Simulation summary

crystal, symmetry, system, theory, result
La2IrO6, P2_1/c, -, DFT (r2SCAN), modulus of rigidity (G) 38 GPa; elastic modulus 99 GPa
(101) D022-TiGa3 surface, -, -, DFT (r2SCAN), workfunction 4.52 eV
LaGd2CuO6, P-1, -, r2SCAN+U, frequency of the lowest Γ-point optical mode 83 cm^-1
CaZrAs2, R-3m, -, r2SCAN+rVV10, magnetic moment per atom 0.00 μB per atom
L21 YAu2In, -, -, "Meep, on r2SCAN", dense-line contrast of the mask 95.1 %; two-pitch best-focus delta of the mask 8.4 nm
Li3V2(HPO4)2(PO4)2, P1, -, r2SCAN+U, modulus of rigidity (G) 57 GPa; elastic modulus 143 GPa
CdAl4As4S, P1, -, DFT (r2SCAN), high-frequency dielectric constant ε_∞ (r2SCAN) 7.90
In2GeTe, I-42d, -, HSE06+D3, calculated minimum direct band gap 0.65 eV; calculated density 5.71 g/cm^3; decomposition energy (negative if stable) 47 meV per atom
Y3CuO, Pnma, -, DFT (r2SCAN), formation enthalpy -1.40 eV atom⁻¹
Ni5(SO3)4Br2, P-1, -, r2SCAN+U, modulus of rigidity (G) 34 GPa; elastic modulus 88 GPa
SiS, Cmc21, -, hybrid DFT (HSE06), calculated band gap E_g 0.83 eV
Ca10(PO4)6S, P-3, -, DFT (r2SCAN), magnetic moment per atom 0.00 μB per atom
FeCo5Ga4, P4/mmm, -, DFT (r2SCAN), magnetic moment per atom 0.50 μB per atom
TiW3, Immm, -, DFT (r2SCAN), "signed spin polarisation of the current (majority +, minority −) 0.00 %; minimum plasma frequency over all directions 4.84 eV; intraband plasma frequency maximised over crystal directions 6.28 eV; resistivity–MFP product 8.9 10⁻¹⁶ Ω m²; ρ_0λ along the optimal transport axis 7.6 10⁻¹⁶ Ω m²; resistivity scaling figure of merit ρ_0 × λ (worst axis) 11.7 10⁻¹⁶ Ω m²"
InGa3O6, R3, "temperature: 900, bands: hse06, carriers: electrons, doping: 19", "strained cells' levels (r2SCAN, without spin-orbit coupling)", deformation potential Ξ of the conduction band 8.6 eV
orthorhombic calcium bismuth tantalate, -, -, hybrid DFT (HSE06), calculated minimum direct band gap 4.30 eV